At the rev-vdW-DF2 level, Ti(HI)(NH)I3 adsorbed on the N/Ti termination of TiN(100) shows a Ti-N bond length of the adsorbed species of 1.83 Å and a N-H bond length of the adsorbed species of 1.02 Å.